Computed values

SCAN+rVV10 predicts that RbKMgH4 (space group I4mm) (at 5 GPa) has a cell volume per atom of 14 Å³ per atom.
HISS gives Fr2BaCl4 (space group I4/mmm) a cell volume per atom of 45 Å³ per atom.
GGA-PBEsol predicts that AgInSnO4 (space group I-4) has a cell volume per atom of 18 Å³ per atom.
GGA-PBEsol gives SbInSe2 (space group R-3m) a cell volume per atom of 26 Å³ per atom.
SevenNet-l3i5 (machine-learned potential) gives ordered MgS0.25Se0.75 (space group Amm2) a cell volume per atom of 26 Å³ per atom.
GGA-PBEsol predicts that SrAl2C2 (space group P-3m1) (+0.8% biaxial strain in the (0001) plane) has a cell volume per atom of 14 Å³ per atom.
GGA-PBEsol predicts that Hg6S2TeSe3 (space group P1) has a cell volume per atom of 28 Å³ per atom.
LAK predicts that B3PAsSb (space group P3m1) (at 8 GPa) has a cell volume per atom of 14 Å³ per atom.